Computed values

crystal  case  method  remark  stable charge with the Fermi level at the VBM of amorphous InGaZnO4 [e]  stable charge with the Fermi level at the CBM of amorphous InGaZnO4 [e]
an O vacancy near the interface of amorphous SiO2 on amorphous InGaZnO4 (model 2)  0.5 Å into the amorphous InGaZnO4 from interface 1, at a site bonded to 1 In + 1 Si + 1 Zn  HISS  one site in one model; shallow levels aren't counted; includes a wider rearrangement of the stack; a lower structure may be missing  2  0.00
an O vacancy with added N near the interface of amorphous Al2O3 on amorphous InGaZnO4  1.6 Å into the amorphous InGaZnO4 from interface 2  TASK  one site in one model; shallow levels aren't counted; includes a wider rearrangement of the stack  4  -1